DFT results

C (R-3m), sheet, 4 layers
functional: r²SCAN+rVV10
remark: doubtful; without LO-TO splitting
highest optical phonon frequency at Γ: 1604 cm^-1

(11-20)-oriented 2H delafossite copper indium oxide surface, 8.2-Å-thick slab
functional: DFT (PBE)
remark: doubtful: it includes the strain energy of another functional's geometry
surface energy per unit area: 1.0 J/m2

In2O3 (indium sesquioxide) (P3121, #152), (0001) surface plane, 9.8-Å-thick slab
functional: DFT (PBEsol)
CBM depth below vacuum: 6.4 eV
experimental value: In2O3 (Ia-3): electron affinity 4.5 eV

InGa3Al2N6 (Cm), neutral Al vacancy (site 2 of 2), 36-atom cell
functional: PBEsol+D3
theoretical largest gap near EF: 1.195 eV
theoretical gap between the highest occupied and lowest unoccupied levels: 0.000 eV